Simulation summary

Task: estimate the Boltzmann equation in PET-MAD, on a structure that the potential relaxed and DFT didn't result for orthorhombic ScHfF7 (No. 67) (temperature: 300).
Answer: MLIP-BTE fraction of phonon thermal conductivity arising from intermode tunneling at 300 K 17 %, 4-phonon scattering normalised by total scattering for heat-transporting modes at 300 K (phonon Boltzmann equation, MLFF) 12 % and phonon mean free path at which the normalized cumulative κL reaches 0.5 (BTE with an MLFF, T = 300 K) 10.5 nm

Q: What does Boltzmann equation in PET-MAD, on a structure that the potential relaxed and DFT didn't give for hexagonal KBeSb (No. 194) (temperature: 300, grain: 50)?
A: The MLIP-BTE fraction of phonon thermal conductivity arising from intermode tunneling at 300 K is 0.0 %, the 4-phonon scattering normalised by total scattering for heat-transporting modes at 300 K (phonon Boltzmann equation, MLFF) is 30 %, the phonon mean free path at which the normalized cumulative κL reaches 0.5 (BTE with an MLFF, T = 300 K) is 35.2 nm and the orientationally averaged lattice thermal conductivity κ_lat with grain-boundary scattering (d = 50 nm, T = 300 K, ML potential, BTE) is 4.45 W/m-K.

Q: What does Boltzmann equation in PET-MAD, on a structure that the potential relaxed and DFT didn't give for m-zirconia (temperature: 300, grain: 20)?
A: The MLIP-BTE fraction of phonon thermal conductivity arising from intermode tunneling at 300 K is 5 %, the 4-phonon scattering normalised by total scattering for heat-transporting modes at 300 K (phonon Boltzmann equation, MLFF) is 4 %, the phonon mean free path at which the normalized cumulative κL reaches 0.5 (BTE with an MLFF, T = 300 K) is 21.3 nm and the orientationally averaged lattice thermal conductivity κ_lat with grain-boundary scattering (d = 20 nm, T = 300 K, ML potential, BTE) is 5.17 W/m-K.

Q: What does Boltzmann equation in PET-MAD, on a structure that the potential relaxed and DFT didn't give for trigonal Ba2CaLaSb3 (No. 158) (temperature: 300)?
A: The MLIP-BTE fraction of phonon thermal conductivity arising from intermode tunneling at 300 K is 39 %, the 4-phonon scattering normalised by total scattering for heat-transporting modes at 300 K (phonon Boltzmann equation, MLFF) is 12 %, the phonon mean free path at which the normalized cumulative κL reaches 0.5 (BTE with an MLFF, T = 300 K) is 12.3 nm, the a-axis lattice thermal conductivity at 300 K (BTE, machine-learned potential) is 0.38 W/m-K, the MLIP-based phonon thermal conductivity in the b direction at 300 K from Boltzmann transport theory is 0.38 W/m-K and the c-axis κ_lat at 300 K from Boltzmann transport with a machine-learned force field is 0.80 W/m-K.

Task: estimate the Boltzmann equation in PET-MAD, on a structure that the potential relaxed and DFT didn't result for cubic cesium telluride (No. 225) (temperature: 300).
Answer: MLIP-BTE fraction of phonon thermal conductivity arising from intermode tunneling at 300 K 5 %, 4-phonon scattering normalised by total scattering for heat-transporting modes at 300 K (phonon Boltzmann equation, MLFF) 25 % and phonon mean free path at which the normalized cumulative κL reaches 0.5 (BTE with an MLFF, T = 300 K) 10.5 nm

Task: estimate the Boltzmann equation in PET-MAD, on a structure that the potential relaxed and DFT didn't result for orthorhombic Rb2Pd3S4 (No. 70) (temperature: 300).
Answer: MLIP-BTE fraction of phonon thermal conductivity arising from intermode tunneling at 300 K 8 %, 4-phonon scattering normalised by total scattering for heat-transporting modes at 300 K (phonon Boltzmann equation, MLFF) 15 % and phonon mean free path at which the normalized cumulative κL reaches 0.5 (BTE with an MLFF, T = 300 K) 6.9 nm

Task: estimate the Boltzmann equation in PET-MAD, on a structure that the potential relaxed and DFT didn't result for Na2CaMgSb2 (Pmc21) (temperature: 300).
Answer: MLIP-BTE fraction of phonon thermal conductivity arising from intermode tunneling at 300 K 10 %, 4-phonon scattering normalised by total scattering for heat-transporting modes at 300 K (phonon Boltzmann equation, MLFF) 9 % and phonon mean free path at which the normalized cumulative κL reaches 0.5 (BTE with an MLFF, T = 300 K) 13.9 nm

Task: estimate the Boltzmann equation in PET-MAD, on a structure that the potential relaxed and DFT didn't result for trigonal CsLaCu2Te3 (No. 157) (temperature: 300).
Answer: MLIP-BTE fraction of phonon thermal conductivity arising from intermode tunneling at 300 K 15 %, 4-phonon scattering normalised by total scattering for heat-transporting modes at 300 K (phonon Boltzmann equation, MLFF) 8 % and phonon mean free path at which the normalized cumulative κL reaches 0.5 (BTE with an MLFF, T = 300 K) 17.6 nm

Task: estimate the Boltzmann equation in PET-MAD, on a structure that the potential relaxed and DFT didn't result for Rb2S (Fm-3m) (temperature: 300).
Answer: MLIP-BTE fraction of phonon thermal conductivity arising from intermode tunneling at 300 K 3 %, 4-phonon scattering normalised by total scattering for heat-transporting modes at 300 K (phonon Boltzmann equation, MLFF) 18 % and phonon mean free path at which the normalized cumulative κL reaches 0.5 (BTE with an MLFF, T = 300 K) 33.5 nm